* ErYAl2O6 (Pmc2_1): a fit to the RPA's screening (on r²SCAN's bands) inverse screening length 1.49 Å⁻¹
* LaYTe3 (Cmcm), bands: hse06, direction: fastest, kelvin: 300, field: 100, length: 50, height: 0.2: ensemble Monte Carlo (on r²SCAN's valleys corrected by HSE06, with an input set by hand) (remark: with an input chosen by hand) average electron velocity over the first 50 nm at 100 kV/cm 0.58 10⁷ cm/s, μe along the field (Monte Carlo) 120 cm² V⁻¹ s⁻¹
* CaNb2O4 (Pbcm): HSE06 computed E_gap 2.1 eV
* Nb2Si (I4/mcm): r²SCAN 300 K resistivity of 8-nm-wide square nanowires from r2SCAN, corrected for spin-orbit interaction where applicable 41.4 μΩ-cm, Drude relaxation time at 300 K (r2SCAN, with any spin-orbit correction) 10.4 fs, Ziman resistivity ρe-ph at T = 77 K (r²SCAN plus SOC correction, if any) 6.04 μΩ-cm, unscreened free-carrier plasma energy (r2SCAN meta-GGA, any SOC correction included) 3.26 eV, d ln ρe-ph/dT at T = 300 K (r2SCAN, SOC-corrected where applicable) 0.373 % per K, maximum-to-minimum directional resistivity ratio from r2SCAN with any spin-orbit coupling correction 1.87
* Al2BiP (I-42d): r²SCAN+rVV10 formation energy -0.3 eV/atom
* Li2Mg5Si4O14 (P-1), spin-unpolarized: r²SCAN+U computed E_gap 5.2 eV
* Sc3TiN4 (Pm-3m): r²SCAN magnetization M 0.0 Bohr magnetons per atom
* (131) TiGaGe surface (Cmcm): r²SCAN surface energy per unit area 1.3 J/m^2